Task: estimate the r²SCAN ΔSCF result for a hydrogen interstitial defect (H(i)) in 2H-MoS2 [P6_3/mmc, #194] (2H polytype, at the measured lattice, charge +1, atom: Mo with 6 S at 2.37 to 2.42 Å, 3.4 Å from the defect) (remark: such values missed their lab check, which had only other elements).
Answer: ΔEB(Mo 3d) relative to the perfect crystal 0.44 eV, Mo 3d initial-state CLS vs. defect-free bulk 0.45 eV and final-state term of the Mo 3d CLS (referenced to the defect-free bulk) -0.01 eV